Calculated properties

Q: What does r2SCAN give for La₂AgAuSi₂ in C2/m, no. 12?
A: The mean bond length at the Au site for 3-fold coordination is 2.541 Å and the mean bond length at the Ag site for 3-fold coordination is 2.566 Å.